Compound	Symmetry	System	Functional	Remark	Result
TS for inward diffusion of B at Ru(10-10)	-	B areal density 1.4 nm⁻², path endpoints: lowest-energy subsurface sites ≤ 2.15 Å and 2.15–4.3 Å deep	rev-vdW-DF2	-	B vibrational frequency (lower of two transverse modes, frozen lattice) 493 cm⁻¹; higher of the two B vibrational frequencies perpendicular to the path (host atoms fixed) 997 cm⁻¹
Y3Al5O12 garnet	-	Bi on the Y site (Bi_{Y})	HSE06	spin-orbit coupling matters here, and is left out; the host's gap may be too narrow	(+2/+1) CTL above the VBM 1.10 eV; (+2/+1) CTL below the CBM 5.18 eV; (+1/0) CTL above the VBM 1.41 eV; (+1/0) CTL below the CBM 4.88 eV
HfZrO4	Pc	Ti on Hf's site, net spin 0 μB at charge 0 and 1 μB at charge -1	HISS	the host also self-traps holes; such values missed their lab check	vertical transition energy for radiative hole capture, initial charge state -1 2.70 eV; optical ionization energy (vertical) for hole detrapping from charge 0 5.15 eV
reaction Rh(CH2CHCH2)(CO)2* → Rh(CO)2* + CH2CHCH2* on Si-terminated MnP-type RhSi(011) (axes b < a < c) precovered with 7.6 CH3 per nm²	-	in-plane cell area 1.58 nm²	harmonic transition-state theory on optB88-vdW//rev-vdW-DF2	the same calculation in rev-vdW-DF2 missed its lab check on clean surfaces' barriers; the saddle has no imaginary mode on a rigid slab; the layer rearranges into a higher form than its reference, and a lower one may exist; the search may have missed a lower arrangement of the layer; may be too fast, as any rise to the separated fragments isn't counted	log10(reaction probability per collision from the gas) at 300 °C, site blocking by the layer ignored -5.3